Simulation summary

the reactant complex of the gas-phase oxidative addition Ru(CH3)Cp(CO) + CH3CH2I → Ru(C2H5)(CH3)CpI(CO) (singlet spin state) was studied in r2SCAN-D4//ωB97X-D3(BJ) (remark: not checked against measurements), where its enthalpy at 298 K relative to the separated reactants equals -91.5 kJ/mol.
Within PBE0-D3(BJ)//ωB97X-D3(BJ), the reactant complex of the gas-phase protolysis MoF5 + HN(CH3)2 → Mo(N(CH3)2)F4 + HF (doublet) (remark: not checked against measurements) is found to have an enthalpy at 298 K relative to the separated reactants of -148.8 kJ/mol.
Within ωB97M-V//ωB97X-D3(BJ), an intermediate of the gas-phase ligand exchange ScCp2Cl + Al(CH3)3 → Sc(CH3)Cp2 + Al(CH3)2Cl (singlet, with both the old and the new bonds) (remark: not checked against measurements) is found to have an enthalpy at 298 K relative to the separated reactants of -113.2 kJ/mol.
Within ωB97M-V//ωB97X-D3(BJ), the reactant complex for gas-phase oxidative addition of Cl2 to RhCl3 to give RhCl5 (singlet spin state) (remark: not checked against measurements; a ground state's spin is unsure) is found to have an enthalpy at 298 K relative to the separated reactants of -41.5 kJ/mol.
the reactant complex of the gas-phase ligand exchange Ni(acac)2 + SiH(CH3)3 → NiH(acac) + Si(CH3)3(OC(CH3)(CHC(CH3)(O))) (triplet; acac: acetylacetonate) was studied in PBE0-D3(BJ)//ωB97X-D3(BJ) (remark: not checked against measurements; a ground state's spin is unsure), where its enthalpy at 298 K relative to the separated reactants equals -27.7 kJ/mol.
Within PBE0-D3(BJ)//ωB97X-D3(BJ), the reactant complex of the gas-phase protolysis Cu(iPr-amd) + (CH3)2NNH2 → Cu(CH3N(CH3)NH) + HiPr-amd (singlet; HiPr-amd: N,N'-diisopropylacetamidine, iPr-amd: N,N'-diisopropylacetamidinate) (remark: not checked against measurements) is found to have an enthalpy at 298 K relative to the separated reactants of -131.2 kJ/mol.
Within ωB97M-V//ωB97X-D3(BJ), the reactant complex of the oxygen-transfer reaction MoBr4 + N2O → MoOBr4 + N2 in the gas phase (triplet spin state) (remark: not checked against measurements) is found to have an enthalpy at 298 K relative to the separated reactants of -16.1 kJ/mol.
Within PW6B95-D3(BJ)//ωB97X-D3(BJ), the product complex of the gas-phase protolysis Pt(CH3)3Cp + HI → Pt(CH3)3I + CpH (singlet) (remark: not checked against measurements) is found to have an enthalpy at 298 K relative to the separated reactants of -51.7 kJ/mol.
the post-reactive complex in the gas-phase abstraction reaction of TaCl5 with GeH3 to give TaCl4 and GeH3Cl (spin multiplicity 2) was studied in ωB97M-V//ωB97X-D3(BJ) (remark: not checked against measurements; strong spin-orbit coupling is left out), where its enthalpy at 298 K relative to the separated reactants equals -98.0 kJ/mol.
the reactant complex of the gas-phase protolysis Ti(N(CH3)2)4 + H2O2 → Ti(N(CH3)2)3(OOH) + HN(CH3)2 (singlet) was studied in PW6B95-D3(BJ)//ωB97X-D3(BJ) (remark: not checked against measurements), where its enthalpy at 298 K relative to the separated reactants equals -30.0 kJ/mol.
an intermediate of the gas-phase silylation RhCl(PF3)2 + SiHCl3 → Rh(SiCl3)(PF3)2 + HCl (singlet, whose only reacting bonds are the old Rh-Cl and the new Rh-Si) was studied in ωB97M-V//ωB97X-D3(BJ) (remark: not checked against measurements), where its enthalpy at 298 K relative to the separated reactants equals -98.7 kJ/mol.
the RC for the gas-phase protolysis Sc(N(CH3)2)3 + HCOOH → Sc(N(CH3)2)2(HCOO) + HN(CH3)2 (singlet spin state) was studied in PBE0-D3(BJ)//ωB97X-D3(BJ) (remark: not checked against measurements), where its enthalpy at 298 K relative to the separated reactants equals -58.5 kJ/mol.
Within PBE0-D3(BJ)//ωB97X-D3(BJ), the reactant complex of the gas-phase protolysis Ni(dmap)2 + CH3OH → Ni(CH3O)(dmap) + Hdmap (singlet; Hdmap: 1-dimethylamino-2-propanol, dmap: 1-dimethylamino-2-propoxide) (remark: not checked against measurements) is found to have an enthalpy at 298 K relative to the separated reactants of -45.2 kJ/mol.
Within PBE0-D3(BJ)//ωB97X-D3(BJ), the reactant complex of the gas-phase ligand exchange NiCl2 + SiH2I2 → NiClI + SiH2ClI (triplet) (remark: not checked against measurements) is found to have an enthalpy at 298 K relative to the separated reactants of -56.9 kJ/mol.
the reactant complex of the gas-phase abstraction Si(CH3)3(N(CH3)2) + Br → Si(CH3)3(N(CH2)(CH3)) + HBr (spin multiplicity 2) was studied in ωB97M-V//ωB97X-D3(BJ) (remark: not checked against measurements), where its enthalpy at 298 K relative to the separated reactants equals -61.8 kJ/mol.
the reactant complex of the gas-phase protolysis V(N(CH3)2)4 + HCOOH → V(N(CH3)2)3(HCOO) + HN(CH3)2 (doublet) was studied in PBE0-D3(BJ)//ωB97X-D3(BJ) (remark: not checked against measurements), where its enthalpy at 298 K relative to the separated reactants equals -44.8 kJ/mol.